Simulation summary

Crystal	Symmetry	System	Functional	Remark	Result
reaction CHC(O)CHC(CH)O* + O* → CHC(O)CC(CH)O* + OH* on the Ir(100) surface	-	-	r2SCAN+rVV10//rev-vdW-DF2	the same calculation in rev-vdW-DF2 missed its lab check	ΔE‡ from the separately adsorbed reactants 1.65 eV
diamond (C)	-	magnesium–vacancy defect pair (Mg_{C}–v_{C}), charge +1, spin 3/2, about C2h symmetry, nucleus: C with 4 C at 1.49 to 1.55 Å, 1.49 Å from the atom with the most spin, mean of 2 alike	PBEsol on HSE06 geometries	a state with opposed spins is lower; the ground state is unsure; not a gapped ground state in this method	¹³C Fermi contact term a -4.21 MHz; axial component b of the carbon-13 hyperfine tensor (A∥ = a + 2b) 0.60 MHz; Voronoi atomic spin population ρ 0.004 electrons
hydroxylated wurtzite ZnO(0001), with 5.6 bridging OH per nm²	-	surface O atom (bonded to 3 Zn, and to In of the adsorbate; level with the adsorbate-free surface's top heavy atom; one of 2 alike) beside the adsorbed product of the step O-H* + O-InMe2* → (O)2InMe* + CH4 (earlier: InMe3 binds at O-H and loses Me as CH4), coverage 0.92 per nm²	PBEsol ΔSCF on r2SCAN+rVV10 geometries	its lab check passed, but had no case like this; the slab has an unscreened polarization field; the slab's own field lowers the top's lines by roughly 0.2 eV against the substrate's; the product may have lower forms	O 1s binding energy (referenced to the vacuum level of the adsorbate-free surface, calibrated to one measured line) 532.54 eV; O 1s binding energy shift relative to the substrate peak -0.99 eV
amorphous In-Ga oxide (In:Ga = 2:1)	-	O atom (of a hydroxyl; neighbours In at 2.03 Å (which has 4 O), In at 2.17 Å (6 O); H at 0.969 Å; 0.97 Å from the defect) at interstitial H (charge +1; as a hydroxyl; nearest metals In at 2.4 Å, In at 2.4 Å, In at 3.0 Å, Ga at 3.1 Å and Ga at 3.1 Å), 1 eV broadening, energy scale calibrated to ZnO's measured peak	LAK with a full core hole on r2SCAN geometries	such values missed their lab check; a learned potential made the glass	E_onset (O K-edge, σ = 0.25 Mb) 532.82 eV; center of mass of the O K-edge XAS spectrum between 528 and 548 eV 539.49 eV; photon energy of the 1st of 3 absorption maxima at the oxygen K edge 535.1 eV; O K-edge absorption peak energy (2nd of 3 peaks) 540.0 eV; photon energy at the 3rd of 3 O K-edge absorption maxima 546.5 eV
post-reactive complex for SiCl2(CH2CH3)2 + Zn(C2H5)2 → SiCl(CH2CH3)3 + Zn(C2H5)Cl (ligand exchange, gas phase)	-	2S+1 = 1	r2SCAN-D4//ωB97X-D3(BJ)	not checked against measurements	ΔH_298 with respect to the isolated reactants -95.1 kJ mol⁻¹
Mo3Al	Pm-3n, #223	aluminum-site ruthenium, chemical-potential range limited by precipitation of the pure elements or by vacancies forming spontaneously, without other compounds as competing phases	optB86b-vdW on r2SCAN geometries	not checked against measurements	dissolution energy of Ru from bulk Ru (Mo-rich) 0.66 eV; dissolution energy of Ru from bulk Ru (Al-rich) 1.57 eV
HfO2	Pca21	polar orthorhombic structure, axes b < c < a, in shear on (001) along [010], other stresses relaxed	RPBE	the same calculation in r2SCAN missed its lab check	ideal shear strength (ISS) taken as the first peak in true stress 7.41 GPa
GaAlSb2	P-4m2, #115	antimony-site chlorine, alloy with ordered site occupancies	HSE	spin-orbit coupling matters here, and is left out	(0/2+) level relative to the valence band maximum 0.67 eV; (0/2+) level's depth below the conduction band minimum 0.42 eV
wurtzite BeO	P63mc	He migration by the interstitial mechanism, path: the lowest for long-range travel along one line, charge 0	r²SCAN	not checked against measurements	lowest eigenvalue of the saddle-point elastic dipole tensor relative to the orientation-averaged ground state (positive for lattice expansion) -5.1 eV; intermediate principal component of the activation elastic dipole, saddle point minus orientation-averaged ground state (positive if it expands the crystal) 7.1 eV; max. principal value of the migration dipole tensor, transition state minus orientational average of the ground state (> 0 for expansion) 7.1 eV
amorphous InGaZnO4 (a-InGaZnO4)	-	Zn atom (bonded to 4 O; 3.08 Å from the defect) at interstitial H (charge +1; as a hydroxyl; nearest metals In at 2.5 Å, Zn at 2.5 Å, Zn at 2.5 Å, Ga at 2.8 Å and Zn at 3.1 Å)	r²SCAN	such values missed their lab check; a learned potential made the glass	⁶⁷Zn quadrupolar coupling constant C_Q -18.3 MHz; electric field gradient asymmetry parameter 0.89
In-Ga-Zn oxide (amorphous, 1:3:2 metal atomic ratio)	-	In atom (bonded to 5 O at 2.02 to 2.59 Å), non-defective cell, melt-quench realization 6	r2SCAN with semicore states	such values missed their lab check, which had only other elements; a learned potential made the glass	¹¹⁵In quadrupolar coupling constant C_Q -263 MHz
ZrSSe-on-GaSe bilayer, AbbA AcB stacked, with the ZrSSe layer ordered Se-Zr-S upward	-	site letters run upward, cations lowercase and anions uppercase, layers constrained to equal in-plane lattice constants	rev-vdW-DF2	not checked against measurements; sensitive to the choice of valence shells	ΔE vs. AbbA BaC stacking 61.06 meV per unit cell; d_int (distance between the layers' facing atomic planes) 3.721 Å
anatase TiO2	-	titanium-site manganese, total spin moment of 2 μB in the +1 charge state and 3 μB in the 0 charge state	HSE	the same atoms are lower as another defect; the spin is unsure; may be a broken-symmetry spin state; such barriers missed their lab check, and real ones can be far lower	height of the crossing point above the initial-state minimum in the configuration coordinate diagram, electron capture at q = +1 0.60 eV
SiGe (F-43m) with V replacing 1.56% of the Si atoms (3.7×10²⁰ cm⁻³)	-	ordered alloy, neutral dopants in a periodic supercell, undoped r2SCAN lattice parameters, without SOC	r²SCAN	not checked against measurements	hole–dopant scattering potential (rms matrix element × cell volume) for states 0.49 Å⁻¹ apart and 0.26 eV from the band edge 45 eV Å³
amorphous Ga2O3	-	Ga atom (bonded to 4 O; 3.95 Å from the defect) at interstitial H (charge -1; as a hydroxyl; nearest metals Ga at 2.4 Å, Ga at 2.4 Å, Ga at 2.5 Å, Ga at 3.0 Å and Ga at 3.2 Å)	HSE06 on r2SCAN geometries	such values missed their lab check; a learned potential made the glass; metals trap two of the electrons	⁷¹Ga quadrupole coupling constant (C_Q) 21.2 MHz
Si0.75Ge0.25(001) channel strained to Si with HfO2/SiO2 as gate dielectric	-	O atom (bonded to 2 Si at 1.62 to 1.64 Å with an angle of 132°; 4.2 Å from the defect's centre; 0.9 Å into the amorphous SiO2 from the Si0.75Ge0.25/SiO2 interface at the channel's upper face) at a Si vacancy with added 2 H (charge 0; 2.5 Å into the Si0.75Ge0.25 from the Si0.75Ge0.25/SiO2 interface at the channel's upper face) in a stack	PBEsol ΔSCF on HSE06 geometries	atoms' shifts narrowly missed their lab check; one small model of the interface; the alloy is an ordered stand-in	O 1s core-level shift relative to the mean binding energy inside the defect-free amorphous SiO2 on the channel's upper face -0.62 eV; initial-state (ground-state) contribution to the O 1s CLS vs. the mean line in defect-free amorphous SiO2 on the upper face of the channel -0.13 eV; screening contribution to the O 1s CLS vs. the mean line in defect-free amorphous SiO2 on the upper face of the channel -0.49 eV
amorphous ternary oxide containing gallium and zinc in a mole ratio of 5 to 1	-	O atom (bonded to 2 Ga and 1 Zn; 2.58 Å from the defect) at an O vacancy (charge +2; the missing O was bonded to 2 Ga and 1 Zn; nearest metals Ga at 1.8 Å, Zn at 2.4 Å, Ga at 2.5 Å, Ga at 3.2 Å and Ga at 3.5 Å)	LAK on r2SCAN geometries	such values missed their lab check; a learned potential made the glass	¹⁷O quadrupolar coupling constant C_Q 4.23 MHz
amorphous ternary oxide containing indium and gallium in a mole ratio of 1 to 5	-	Ga atom (neighbours O at 1.86, 1.86 and 1.87 Å; H at 1.55 Å; nearest metal Ga at 3.23 Å; 1.55 Å from the defect) at an O vacancy holding one H (charge +1; as H on metal; the missing O was bonded to 1 In and 2 Ga; nearest metals Ga at 1.7 Å, In at 2.2 Å, Ga at 2.8 Å, Ga at 3.0 Å and Ga at 3.3 Å)	HSE06 on r2SCAN geometries	such values missed their lab check; a learned potential made the glass; includes a lasting rearrangement of the glass; the sign means little, as η is near 1	⁷¹Ga quadrupole coupling constant (C_Q) -28.8 MHz; electric field gradient asymmetry parameter 0.94
In-Ga-Zn oxide (amorphous, 4:1:1 metal atomic ratio)	-	In atom (bonded to 5 O at 2.04 to 2.43 Å), non-defective cell, melt-quench realization 6	r2SCAN with semicore states	such values missed their lab check, which had only other elements; a learned potential made the glass	¹¹⁵In quadrupolar coupling constant C_Q -322 MHz
amorphous ternary oxide containing gallium and zinc in a mole ratio of 1 to 2	-	O atom (bonded to 1 Ga and 2 Zn; to 1 Ga and 3 Zn without the defect; 3.46 Å from the defect) at interstitial H (charge -1; as a hydroxyl; nearest metals Zn at 2.2 Å, Zn at 2.4 Å, Zn at 2.5 Å, Zn at 2.6 Å and Zn at 2.7 Å)	LAK on r2SCAN geometries	such values missed their lab check; a learned potential made the glass; metals trap two of the electrons, and in HSE06 such forms are almost never as stable as charge +1; includes a lasting rearrangement of the glass; the sign means little, as η is near 1	¹⁷O quadrupolar coupling constant C_Q 3.14 MHz
reaction Ru(EtCp)(dmpd)* → Ru(dmpd)* + (EtCp)* on Ru(0001) precovered with 7.5 CO per nm²	-	1.59 nm² cell, dmpd: 2,4-dimethylpentadienyl	RPBE//rev-vdW-DF2	a lower path may have been missed; any barrier to entering the layer is left out; the saddle is mainly another motion than the bond's breaking	ETS relative to the gas-phase reactant 2.69 eV
hydroxylated α-cristobalite SiO2(101) (single silanols, 4.9 OH/nm²)	-	band of the O-H stretch of OH bonded to Si (one mode per cell) at the reacting site after the step O-HfI3* + H2S → O-HfI2(SH)* + HI (earlier: HfI4 binds at O-H and loses I as HI), computational cell 1.6 nm² in area	GGA-PBEsol	not checked against measurements; the product may have lower forms	IR intensity per cell with the field normal to the surface 1.1 km/mol
oxidative addition reaction RhH(PF3)3 + CH4 → RhH2(CH3)(PF3)3 in the gas phase	-	-	transition-state theory with Eckart tunneling on PBE0-D3(BJ)//ωB97X-D3(BJ)	the same calculation in ωB97M-V missed its lab check on rates; may be far slower at low pressure	log10 k at 100 °C (high-pressure limit, k in cm³ molecule⁻¹ s⁻¹) -24.5; log10 k at 200 °C (high-pressure limit, k in cm³ molecule⁻¹ s⁻¹) -22.0; log10 k at 300 °C (high-pressure limit, k in cm³ molecule⁻¹ s⁻¹) -20.4; log10 k at 400 °C (high-pressure limit, k in cm³ molecule⁻¹ s⁻¹) -19.2
beta-Si3N4	-	carbon–hafnium defect pair (C_{Si}–Hf_{Si}), net spin moment: 1 μB for charge +1, 0 μB for charge 0, metastable defect configuration for charge 0	r²SCAN	such energies were too low in their lab check	vertical emission energy for recombination of a conduction band electron with the defect in charge state +1 3.58 eV; vertical excitation energy from the VBM to the defect level, initial charge state +1 1.41 eV
amorphous In-Ga-Zn oxide (In:Ga:Zn = 2:3:1)	-	O atom (bonded to 3 In and 1 Zn; 3.52 Å from the defect) at an O vacancy (charge +2; the missing O was bonded to 1 In, 1 Ga and 1 Zn; nearest metals Zn at 2.3 Å, In at 2.4 Å, Ga at 2.6 Å, In at 3.0 Å and In at 3.2 Å)	r²SCAN	not checked against measurements; a learned potential made the glass; includes a lasting rearrangement of the glass; without the cell's charged background, about 0.2 eV higher per unit of positive charge; with the core hole its sign may differ	O 1s BE shift (initial state only) vs. mean O BE of the defect-free film 0.96 eV; change in the atom's initial-state O 1s binding energy on introducing the defect 0.46 eV
wz-CdS (P6_3mc) with Ga substituting on 6.25% of the Cd sites, 1.2×10²¹ cm⁻³	-	regular array of uncharged dopant atoms, r2SCAN+rVV10-optimized cell of the undoped host, spin-orbit effects omitted	HSE06 on r2SCAN geometries	not checked against measurements; the Fermi level is uncertain	penetration of the Fermi level into the conduction band 1.372 eV
monoclinic ZrO2	-	zirconium-site titanium, charge -1, spin 1/2, about C1 symmetry, nucleus: Zr with 7 O at 2.08 to 2.27 Å, 3.45 Å from the atom with the most spin	DD-PBE0 on HSE06 geometries	hardly checked against measurements for such a metal; the isotropic part is numerically unsure by about 3 MHz; the isotropic part lacks core polarization	isotropic ⁹¹Zr HFCC -2.98 MHz
*RhCl(PF3)2 → *Rh(PF3)2 + *Cl on Rh(111) predosed with oxygen to 5.1 atoms nm⁻²	-	slab area 1.57 × 10⁻¹⁴ cm² per cell	RPBE//rev-vdW-DF2	the barrier may be too high, as the path starts above the reactants' lowest state	barrier height from the adsorbed reactant to the transition state 0.35 eV; ETS relative to the gas-phase reactant -0.45 eV; ETS(covered) − ETS(clean), both relative to the gas phase 1.16 eV
bare Ge(001)-2×1	-	band of the Ge-H stretch of GeH bonded to three Ge (one mode per cell) at the reacting site after the step GeH4(g) → GeH3* + H* (at the two atoms of one dimer (bare Ge and bare Ge)), computational cell 2.6 nm² in area	r2SCAN+rVV10	the product may have lower forms	harmonic vibrational frequency 2045 1/cm; anharmonic frequency (Morse estimate) 1963 1/cm; harmonic vibrational frequency upon H-to-D isotopic substitution 1456 1/cm
amorphous In-Zn oxide (In:Zn = 1:5)	-	O atom (bonded to 4 Zn; 3.07 Å from the defect) at an O vacancy holding one H (charge +1; as H on metal; the missing O was bonded to 1 In and 3 Zn; nearest metals In at 2.0 Å, Zn at 2.1 Å, Zn at 2.3 Å, Zn at 3.1 Å and Zn at 3.2 Å)	r²SCAN	such values missed their lab check; a learned potential made the glass	¹⁷O quadrupolar coupling constant C_Q 1.88 MHz; electric field gradient asymmetry parameter 0.65
m-Hf0.5Zr0.5O2 (space group P21/c) with substitutional Sc at 3.12% of cation sites and H at 1.56% of anion sites	-	stress-free, Zr16Hf15ScO63H SQS supercell, one configuration	GGA-PBEsol	not checked against measurements	relative energy with respect to the ferroelectric Pca2_1 phase -57.9 meV per formula unit
amorphous In-Ga oxide (In:Ga = 1:2)	-	O atom (bonded to 2 In and 2 Ga; 2.63 Å from the defect) at an O vacancy holding two H (charge +2; as one H on metal and a hydroxyl; the missing O was bonded to 3 Ga; nearest metals Ga at 1.8 Å, Ga at 2.3 Å, Ga at 2.7 Å, Ga at 3.0 Å and Ga at 3.0 Å)	HSE06 on r2SCAN geometries	such values missed their lab check; a learned potential made the glass	¹⁷O quadrupolar coupling constant C_Q -1.06 MHz